Task: estimate the DFT (r2SCAN) result for Cs<sub>4</sub>IrO<sub>3</sub>S (Cm) (remark: doubtful: the cell and its end members may not have kept one structure).
Answer: enthalpy of mixing ΔH<sub>mix</sub> from the C2/m end members Cs<sub>4</sub>IrO<sub>4</sub> and Cs<sub>4</sub>IrS<sub>4</sub> 25.50 meV atom⁻¹